Computed values

Within TASK, NiZrGeAs (P4/nmm, tetragonal) (at a pressure of 8 GPa) (remark: doubtful: the run may have ended in a false, metastable or unconverged electronic or spin state) is found to have a density of states within about 0.2 eV of the Fermi level of 0.686 states/eV per atom, a spin polarisation near the Fermi level of -19.08 % and a largest spin moment on one atom of 0.132 μB. HfZrSbP (P-6m2, hexagonal) was studied in r2SCAN, where its density of states within about 0.2 eV of the Fermi level equals 0.229 states/eV per atom, its shear modulus (Hill average) equals 74.40 GPa, its Young's modulus (Hill average) equals 186.1 GPa, its elastic constant C11 equals 189.8 GPa, its elastic constant C12 equals 77.74 GPa and its elastic constant C13 equals 93.70 GPa. MoMnSe4 (C2/m, monoclinic) (at the lattice parameters of CrMnSe4) was studied in SOGGA, where its density of states within about 0.2 eV of the Fermi level equals 0.682 states/eV per atom, its spin polarisation near the Fermi level equals -14.94 % and its largest spin moment on one atom equals 2.893 μB. Within r2SCAN, MnFe3Co3Pt (Pmm2, orthorhombic) (+0.8% (010) biaxial strain) is found to have a density of states within about 0.2 eV of the Fermi level of 0.564 states/eV per atom, a spin polarisation near the Fermi level of -52.70 %, a largest spin moment on one atom of 3.450 μB, an energy relative to the unstrained cell of 1.955 meV/atom and a mean in-plane stress, positive in tension of 3.010 GPa. CoNi5 (P-62m, hexagonal) was studied in r2SCAN, where its density of states within about 0.2 eV of the Fermi level equals 1.325 states/eV per atom, its spin polarisation near the Fermi level equals -78.48 % and its largest spin moment on one atom equals 2.020 μB. Within rSCAN, Pd3In (Pm-3m, cubic) is found to have a density of states within about 0.2 eV of the Fermi level of 0.752 states/eV per atom and a mean Fermi velocity of 3.693 10⁵ m/s. VMnIrNi (Pmmm, orthorhombic) was studied in r²SCAN+rVV10 (remark: doubtful), where its density of states within about 0.2 eV of the Fermi level equals 0.790 states/eV per atom, its mean Fermi velocity equals 3.244 10⁵ m/s, its spin polarisation near the Fermi level equals -33.38 %, its largest spin moment on one atom equals 3.351 μB and its orbital moment of the most magnetic element equals 0.014 μB. Within r2SCAN, Sc4CAs2 (I4/mmm) (on the lattice of Sc4CSb2) is found to have a density of states within about 0.2 eV of the Fermi level of 0.916 states/eV per atom, a shear modulus (Hill average) of 43.92 GPa, a Young's modulus (Hill average) of 100.7 GPa, an elastic constant C11 of 143.9 GPa, an elastic constant C12 of 3.20 GPa and an elastic constant C13 of 13.04 GPa.